| Compound | Functional | Result |
|---|---|---|
| GaN(11-20) (P6₃mc) covered by Ba₃V₂O₈(0001) (R-3m) | r²SCAN+rVV10 | ideal work of separation (W_sep) 0.678 J/m²; shortest interfacial contact distance 2.01 Å; interface dipole potential step ΔV -3.20 eV |
| Os(0001) (P6₃/mmc) covered by ZrGe(001) (Pnma) | r²SCAN+rVV10 | ideal work of separation (W_sep) 3.69 J/m²; shortest interfacial contact distance 2.52 Å; ΔΦ (ZrGe relative to Os) -1.57 eV |